DFT results

Within r2SCAN with semicore states, an O atom (bonded to 2 In, 1 Ga and 1 Zn at 1.94 to 2.23 Å) in a-InGaZnO4 obtained at a quenching rate of 270 K ps⁻¹ (defect-free, quenched sample 3) (remark: such values missed their lab check; a learned potential made the glass) is found to have a ¹⁷O QCC (C_Q) of 3.76 MHz.

An O atom (bonded to 1 In, 1 Ga and 1 Zn; 2.76 Å from the defect) at an O vacancy (charge 0; the missing O was bonded to 2 In, 1 Ga and 1 Zn; nearest metals Ga at 1.7 Å, In at 2.0 Å, In at 2.2 Å, Zn at 2.2 Å and Zn at 3.1 Å) in amorphous 2:1:1 indium-gallium-zinc oxide was studied in LAK on r2SCAN geometries (remark: such values missed their lab check; a learned potential made the glass; it may ionize in a larger cell), where its ¹⁷O QCC (C_Q) equals 4.80 MHz.